C8H12N6NiO2S2 (P21/c)
functional: r²SCAN+rVV10
mean Ni Bader volume: 8.5 Å3
mean C Bader volume: 9.3 Å3
mean O Bader volume: 16.0 Å3
mean N Bader volume: 18.7 Å3
mean H Bader volume: 6.5 Å3
mean S Bader volume: 17.9 Å3

Mn2InC (P63/mmc)
functional: r2SCAN meta-GGA
mean Mn Bader volume: 10.4 Å3
mean In Bader volume: 20.5 Å3
mean C Bader volume: 10.1 Å3